Q: What does r²SCAN give for Ba3Rh7B2 [R-3m]?
A: The Ba 5p electron count per atom (filled states) is 5.9, the normalized first moment of the occupied Ba 5p projected density of states about E_F is -12.98 eV, the Rh 4d electron count per atom (filled states) is 8.4, the normalized first moment of the occupied Rh 4d projected density of states about E_F is -2.01 eV, the B 2p electron count per atom (filled states) is 2.3 and the normalized first moment of the occupied B 2p projected density of states about E_F is -3.96 eV.

Q: What does r²SCAN give for Ba2Pt4Ga3Sn [P-4m2]?
A: The Ba 5p electron count per atom (filled states) is 5.9, the normalized first moment of the occupied Ba 5p projected density of states about E_F is -13.25 eV, the Pt 5d electron count per atom (filled states) is 9.1, the normalized first moment of the occupied Pt 5d projected density of states about E_F is -3.24 eV, the Ga 4s electron count per atom (filled states) is 1.4 and the normalized first moment of the occupied Ga 4s projected density of states about E_F is -6.40 eV.

Task: estimate the r2SCAN+U+rVV10 result for Mn2VBr6 [C2/m].
Answer: Mn 3d electron count per atom (filled states) 5.2, mean energy of the filled manganese 3d states measured from the valence band edge -4.04 eV, V 3d electron count per atom (filled states) 3.7, mean energy of the filled vanadium 3d states measured from the valence band edge -0.83 eV, Br 4p electron count per atom (filled states) 5.5 and mean energy of the filled bromine 4p states measured from the valence band edge -3.12 eV

Task: estimate the r²SCAN result for Zr5Al3N [P63/mcm].
Answer: Zr 4d electron count per atom (filled states) 2.9, normalized first moment of the occupied Zr 4d projected density of states about E_F -1.82 eV, Al 3p electron count per atom (filled states) 2.3, normalized first moment of the occupied Al 3p projected density of states about E_F -1.86 eV, N 2p electron count per atom (filled states) 4.1 and normalized first moment of the occupied N 2p projected density of states about E_F -4.45 eV

Task: estimate the r²SCAN result for Ba3Sc2(PO4)4 [P21/c].
Answer: O 2p electron count per atom (filled states) 5.1 and mean energy of the filled oxygen 2p states measured from the valence band edge -2.39 eV

Q: What does r²SCAN give for Au8In2Al [Immm]?
A: The Al 3p electron count per atom (filled states) is 2.6 and the normalized first moment of the occupied Al 3p projected density of states about E_F is -4.41 eV.

Task: estimate the r²SCAN result for BaSi6ON8 [Imm2].
Answer: Ba 5p electron count per atom (filled states) 6.0, mean energy of the filled barium 5p states measured from the valence band edge -11.66 eV, Si 3p electron count per atom (filled states) 1.1, mean energy of the filled silicon 3p states measured from the valence band edge -5.09 eV, O 2p electron count per atom (filled states) 5.2 and mean energy of the filled oxygen 2p states measured from the valence band edge -4.73 eV

Q: What does r²SCAN give for YPt2Zn [Pnma]?
A: The Y 4d electron count per atom (filled states) is 2.1, the normalized first moment of the occupied Y 4d projected density of states about E_F is -2.98 eV, the Pt 5d electron count per atom (filled states) is 9.2, the normalized first moment of the occupied Pt 5d projected density of states about E_F is -3.15 eV, the Zn 3d electron count per atom (filled states) is 9.9 and the normalized first moment of the occupied Zn 3d projected density of states about E_F is -7.39 eV.